Computed values

| Formula | Space group | Case | Theory | Remark | Result |
|---|---|---|---|---|---|
| wurtzite zinc oxide | P6_3mc | (Cu(Zn)–In(Zn)) defect complex, charge +1, spin 1/2, about C1 symmetry, nucleus: O with 1 Cu at 1.91 Å and 3 Zn at 1.95 to 2.01 Å, 1.91 Å from the atom with the most spin | HSE06 | - | ¹⁷O Fermi contact term -17.6 MHz; ¹⁷O dipolar hyperfine coupling T (A∥ = a_iso + 2T) -10.8 MHz; N↑ − N↓ in the atom's Voronoi cell 0.058 electrons; integrated s spin density inside the atomic PAW sphere 0.002 electrons; p-orbital spin population in the atom's PAW sphere 0.049 electrons |
| monoclinic zirconia | P2_1/c | (Al(Zr)–F(O)) defect complex, charge +1, spin 1/2, on the O site with 3 Zr at a mean 2.09 Å, about C1 symmetry, nucleus: O with 3 Zr at 2.05 to 2.17 Å, 2.74 Å from the atom with the most spin | r²SCAN on HSE06 geometries | a lower, rearranged state exists | ¹⁷O NQCC -0.68 MHz; N↑ − N↓ in the atom's Voronoi cell 0.061 electrons |
| clean m-HfO2(001) | - | C atom (bonded to 3 H and N; one of 8 alike) of intact adsorbed Hf(NMe2)4, coverage 0.95 per nm² | PBEsol ΔSCF on r²SCAN+rVV10 geometries | its lab check passed, but had no case like this; the surface is metastable, as it has a lower form; partly dissociated, with a bond stretched by over 18%; includes a rearrangement of the slab | EB(C 1s) (adsorbate-free surface E_vac = 0, calibrated to one experimental line) 290.37 eV |
| silicon carbide (SiC) | P6_3mc | Li_i at the 90° C-core Shockley partial in the basal plane, 4H polytype, Burgers vector 1/3⟨1-100⟩, line along ⟨11-20⟩, glide plane (0001), core structure: glide set, with the double-period reconstruction, one defect per 12.3 Å of line | HSE06 on r²SCAN geometries | the same calculation in r2SCAN missed its lab check in Si | defect–dislocation interaction energy, attraction counted as positive, Fermi energy 0.49 eV above the valence band edge 0.86 eV; defect–dislocation interaction energy, attraction counted as positive, Fermi energy 2.91 eV above the valence band edge 1.47 eV |
| c-silicon | - | (Au(Si)–H(i)) defect complex, in its lowest form at each charge | DD-r²SCAN | - | lowest diagonal component of the elastic dipole tensor in its principal axes, for charge state -1 and a Fermi level at the valence band edge (positive if it swells the crystal) -1.2 eV; middle principal elastic dipole moment at charge -1, Fermi level at VBM (sign convention: positive expands the crystal) 2.0 eV; elastic dipole tensor, max. principal value (q = -1, EF at VBM, > 0 for expansion) 8.5 eV |
| β-ZrF4 (-111) surface | - | reaction Zr* + 4 F* + 2 H2(g) → Zr vacancy + ZrH2F2(g) + 2 HF(g) at a top Zr atom (originally bonded to 6 F), 1.80 nm² cell | RPBE//r²SCAN+rVV10 | r2SCAN+rVV10 missed its lab check on which materials etch | net reaction energy per atom removed 4.87 eV |
| pristine (111) facet of Ir | - | ordered monolayer of the carboxylic acid C12H25NO2 (R-COOH → RCOO* + ½ H2, R = 11-aminoundecyl), 5.24 molecules per nm², 1 per cell | BEEF-vdW on rev-vdW-DF2 geometries | this kind of calculation missed its lab check; such changes were mostly too negative | work-function modification Δϕ due to the coating -2.99 eV |
| subsurface nitrogen occupying an interstitial position in W(100) | - | 1.2 N atoms/nm², most stable site up to 2.15 Å deep | rev-vdW-DF2 | - | maximum atomic displacement d_max in the host 0.66 Å; host deformation energy 1.64 eV |
| bismuth at the coincidence interface of copper (111) with silicon-terminated 3C-SiC(111) | - | one solute atom per 0.72 nm², matched at 13:9 surface cells, rotated by 13.9°, SiC strained by -1.4% and -1.4% | r²SCAN | this method missed its lab check; an idealized interface, with no sites tried inside the SiC; the conductor would break within itself first | ΔW_sep per solute atom (Rice-Wang), solute on the Cu fracture surface, negative for embrittlement -2.12 eV; ΔW_sep per unit area, solute staying with the Cu slab on separation -0.47 J m⁻² |
| cubic SrTiO3 | Pm-3m | Rh on Sr's site | HSE06 | a charge may not be stable; a further charge may be stable | maximum stable charge state, q_max 3 e |
| the reaction Cu(acac)* → Cu(CH3C(O)CHC(CH2)O)* + H* on Al/Cu-terminated η2-CuAl(001) (axes b < c < a) | - | acac: acetylacetonate | harmonic transition-state theory on RPBE//rev-vdW-DF2 | - | log10 k_fwd (s⁻¹) at 200 °C 4.7; log10 k_fwd (s⁻¹) at 300 °C 6.2; log10 k_fwd (s⁻¹) at 400 °C 7.3; log10(k_rev/s⁻¹) at 300 °C, per site at unit coverages 2.9 |
| near-interface V_N in a pseudomorphic Al0.25Ga0.75N/GaN(0001) heterostructure | - | 0.9 Å into the GaN from interface 2, the N face, (000-1), of GaN against Al0.25Ga0.75N, total charge +1, reaction: the N vacancy + H2 → 2 H on its cations | r²SCAN | one path at one site in one model; the H2 is bound to the site; only H's modes are counted; not checked against measurements | ZPE correction to Ea,fwd with ordinary hydrogen (protium) -0.120 eV; ΔZPE of the forward barrier for D -0.085 eV; zero-point vibrational energy correction to the reverse activation barrier, ordinary hydrogen (¹H) -0.053 eV; zero-point energy correction to the reverse barrier for deuterium -0.038 eV; reaction ZPE change, products minus reactants, with ¹H -0.067 eV; ZPE correction to the reaction energy (D) -0.047 eV |
| Pt(111)/monoclinic HfO2(010)/Pt(111) stack | - | O atom (bonded to 4 Hf at 2.09 to 2.69 Å; 2.5 Å from the defect's centre; 4.3 Å into the monoclinic HfO2(010) from the electrode's outer plane) at interstitial F (1.9 Å into the monoclinic HfO2(010) from the electrode's outer plane) in a stack | r²SCAN | one small model of the interface | ground-state Bader charge of O -1.36 e; change in the atom's electron count on creating its core hole, for bands within about 1 eV of the Fermi level 0.00 |
| hexagonal La2O3 | P-3m1 | Co on La's site, net spin 6 μB at charge +2 and 5 μB at charge +1 | r²SCAN | the same atoms are lower as another defect; the spin is unsure; one charge would lose its carrier to a band; such values missed their lab check | effective vibrational quantum ħΩ at charge +2 along the generalized coordinate Q between charge states +2 and +1 17 meV; relaxation energy in charge state +1, from the equilibrium geometry of charge state +2 0.87 eV; Huang–Rhys factor for lattice relaxation after the charge-state change +2 → +1, evaluated in charge state +1 30; effective vibrational quantum ħΩ at charge +1 along the generalized coordinate Q between charge states +2 and +1 23 meV; emission FWHM at 0 K for electron capture in charge state +2 0.43 eV |
| non-crystalline Ga-Zn oxide of metal composition Ga:Zn = 1:2 | - | Zn atom (bonded to 3 O and 1 H; to 3 O without the defect; 1.74 Å from the defect) at interstitial H (charge -1; as H on metal; nearest metals Ga at 1.6 Å, Zn at 1.7 Å, Zn at 2.8 Å, Ga at 3.1 Å and Zn at 3.4 Å) | r²SCAN | such values missed their lab check; a learned potential made the glass; usually not the lowest form at this charge; includes a lasting rearrangement of the glass | ⁶⁷Zn quadrupole coupling constant (C_Q) -24.8 MHz; electric-field-gradient (EFG) asymmetry η 0.65 |
| reaction cyclo[C(CH2CH3)CH2CH2CHCH]* → EtCpH* + H* on Al-terminated NiAl(100) | - | EtCpH: 1-ethylcyclopentadiene | r²SCAN+rVV10//rev-vdW-DF2 | not checked against measurements | reaction energy at infinite separation of the adsorbed species -0.41 eV |
| wurtzite-phase Al0.67Sc0.33N(0001) layer between two molybdenum (110) contacts held at the same potential | - | 8 cation planes thick, ordered alloy with zigzag chains of the rarer cation, bcc Mo strained to fit the film, abrupt single-domain model, with Nb in place of the metal of the electrode's first plane at its top interface, at the bottom electrode | RPBE on r²SCAN+rVV10 geometries | the same calculation in r2SCAN+rVV10 missed its lab check; includes any change in the interface's bonding | electron barrier change ΔΦn upon polarization switching (away from the electrode minus toward it) -0.39 eV |
| Cl-dosed clean Cu(111), 9.1 Cl atoms/nm² | - | one impact of a neutral 25 eV Ar atom, incident along the normal, aimed at a point 0.1 Å from the middle of the widest gap between the top atoms, on a line that passes 0.09 Å from Cu 0.5 Å below the top and 1.39 Å from Cu 2.5 Å below the top, slab at 0 K | r²SCAN molecular dynamics | not checked against measurements; the total energy wasn't well conserved; one trajectory, not a mean | kinetic energy retained by the reflected argon 3.41 eV; percentage of initial kinetic energy retained by the reflected argon 13.6 % |
| the aqueous cleavage of the In-O bond of In(OH)2(H2O)-OIn(OH)2(H2O) (a cluster model of In2O3) by water (helped by NH3) | - | 3 further explicit waters, etchant at 1 mol/L, hydrolysis | ωB97M-V/C-PCM//B3LYP-D4 | this method missed its lab check; rough, as its top isn't a saddle; the metal has fewer neighbors than in many solids, so may react far more easily than its film; the metal may hold too few waters; ωB97M-V's barriers on metals are below measured ones; forms with a further bridge, which can be much lower, were left out | Gibbs energy of activation at 25 °C taken as the largest increase from the reactants or any preceding minimum 44.8 kJ/mol; base-10 logarithm of the per-bond Eyring rate in s⁻¹ at 25 °C and an etchant concentration of 1 mol L⁻¹ 4.9 |
| Cu on Si's site near the interface of pseudomorphic Si0.75Ge0.25 on Si(001) | - | 2.0 Å into the Si0.75Ge0.25 from interface 1, at a site bonded to 4 Si | HSE06 | one site in one model | net spin moment, q = -2 1 Bohr magnetons; closest-neighbor bond length of the Cu atom, to Si, charge state -2 2.272 Å; IAO atomic charge of Cu for the defect in charge state -2 0.67 e; largest Hirshfeld atomic magnetic moment, on Cu, in charge state -2 0.20 Bohr magnetons |
| hydrolysis of the Si–O bond in SiF3-OGa(OH)2(H2O) (gallium silicate cluster model) by water in aqueous solution | - | 3 further explicit waters, in pure water, associative path | ωB97M-V/SMD//B3LYP-D4 | this method missed its lab check; the metal has fewer neighbors than in many solids, so may react far more easily than its film; the metal may hold too few waters; forms with a further bridge, which can be much lower, were left out | Gibbs energy of activation at 25 °C taken as the largest increase from the reactants or any preceding minimum 37.9 kJ/mol; common logarithm of the transition-state theory (TST) rate per bond per second in pure water at 25 °C 6.1 |
| amorphous In-Ga-Zn oxide (In:Ga:Zn = 10:1:1) | - | Ga atom (bonded to 4 O; 3.20 Å from the defect) at interstitial H (charge -1; as a hydroxyl; nearest metals In at 2.7 Å, In at 2.8 Å, In at 2.8 Å, In at 3.0 Å and In at 3.0 Å) | LAK on r²SCAN geometries | such values missed their lab check; a learned potential made the glass; metals trap two of the electrons, and in HSE06 such forms are almost never as stable as charge +1; includes a lasting rearrangement of the glass; the sign means little, as η is near 1 | C_Q (e²qQ/h) of ⁷¹Ga -14.9 MHz |
| heavily Mo-doped ZnO (P6₃mc) at a doping level of 5.9×10²⁰ cm⁻³ (1.39% of Zn replaced) | - | periodic array of neutral dopants, at the undoped r2SCAN lattice, site symmetry 3m, no spin-orbit coupling | LAK on r²SCAN geometries | not checked against measurements; one dopant per cell can't show mixed charge states | no. of mobile electrons per dopant atom 2 |
| disilicon dinitride oxide (Si2N2O) | Cmc2_1 | O(N) defect, net spin 0 μB at charge -1 and 1 μB at charge -2, in a metastable form at charge -1 | HSE06 | one charge is never the lowest (negative U) | mass-weighted displacement ΔQ between charge states -1 and -2 4.82 amu^½ Å; maximum atomic displacement between charge states -1 and -2 0.46 Å |
| Cl adsorbed on clean Co(0001), coverage 4.8 nm⁻² | - | removal of one surface atom as Co(g), 0.63 nm² cell | rev-vdW-DF2//r²SCAN+rVV10 | not checked against measurements; an upper bound | energy required for removal at the least strongly held site found, any ligands being taken from the surface 6.18 eV |
| reaction Rh(cod)(Cp)* → Rh(Cp)* + cod* on Rh(100) | - | cod: 1,5-cyclooctadiene | r²SCAN+rVV10//rev-vdW-DF2 | this method puts whole depositions too far uphill | reaction energy at infinite separation of the adsorbed species -1.91 eV |
| amorphous phase of In-Ga-Zn-O with 4:1:1 cation stoichiometry | - | random atom, defect-free | LAK ΔSCF on r²SCAN geometries | not checked against measurements; a learned potential made the glass | In 3d core-level shift (CLS) averaged over 14 sites and referenced to the mean In binding energy in the defect-free film 0.06 eV; In 3d chemical shift with respect to the average In 3d binding energy in the defect-free film, lowest of 14 sites -0.49 eV; shift in In 3d core-electron binding energy (ΔCEBE) from the In average of the film without defects, maximum of 14 sites 0.63 eV; 1-standard-deviation spread of the In 3d XPS chemical shift over 14 sites 0.27 eV; site-averaged In 3d CLS in 5-fold oxygen coordination (5 sites, site BE minus mean In BE in the defect-free film) 0.12 eV; site-averaged In 3d CLS in 6-fold oxygen coordination (7 sites, site BE minus mean In BE in the defect-free film) 0.00 eV |
| SiHCl3* → SiCl3* + H* on Si-terminated TaSi2(10-12) with 7.9 Si/nm² preadsorbed | - | 1.53 nm² cell | rev-vdW-DF2 | this method missed its lab check on clean surfaces' barriers | forward activation barrier from the adsorbed reactant 0.62 eV; Ea,rev (from separately adsorbed products) 0.78 eV; apparent activation energy relative to the gas-phase reactant 0.13 eV |
| a-HfO2 on a-InGaZnO4 | - | In atom (bonded to 4 O at 2.03 to 2.12 Å; 4.8 Å from the defect's centre; 5.6 Å into the amorphous InGaZnO4 from the other interface) at an O vacancy with added 2 H (charge +4; 5.5 Å into the amorphous InGaZnO4 from the interface) in a stack | r²SCAN ΔSCF on HSE06 geometries | atoms' shifts narrowly missed their lab check; one small model of the interface; includes a wider rearrangement of the stack; atoms move off their sites; the passivant doesn't stay bonded at the defect | XPS binding-energy shift of In 3d from the same atom's defect-free value 0.87 eV |
| α-cristobalite SiO2(101) surface with 4.9 single silanol groups/nm² | - | reaction Si-O-H* + Ti(OMe)4 → Si-O-Ti(OMe)3* + MeOH (next cycle's ligand exchange; following O-H* + SiCl4 → O-SiCl3* + HCl and then O-SiCl3* + H2O → O-SiCl2(OH)* + HCl and then O-SiCl2(OH)* + H2O → O-SiCl(OH)2* + HCl and then O-SiCl(OH)2* + H2O → O-Si(OH)3* + HCl; the grafted Si is bonded to one O of the surface), 1.63 nm² cell | r²SCAN+rVV10 | - | highest occupied level of the slab relative to the vacuum level after the reaction and removal of any gaseous product -6.99 eV; lowest unoccupied eigenvalue of the final-state slab (E_vac = 0, any gas-phase product removed) -2.56 eV; outward dipole of the supercell after the reaction and removal of any gaseous by-product, minus that of the pre-reaction surface -0.17 e Å |
| Cr(C3H3O4)(H2O)4²⁺ (aq) | - | octahedral, quartet, ligand bound by 2 carboxyl O, protonated at carboxyl O; ligand, in any protonation state: malonate | B3LYP-D4/C-PCM with no outer waters | - | O-H bond distance (most positive H) 0.974 Å; zero-point vibrational energy (ZPVE) 443.6 kJ/mol; coordination number of Cr 6 |
| alpha-alumina | - | Ru(Al) defect, charge -2, spin 1/2, about C1 symmetry, nucleus: Ru with 6 O at 2.10 to 2.30 Å, part of the defect and with the most spin | r²SCAN on HSE06 geometries | not checked against measurements; this charge is never the stable one | ¹⁰¹Ru NQCC (eQV_zz/h) -152 MHz |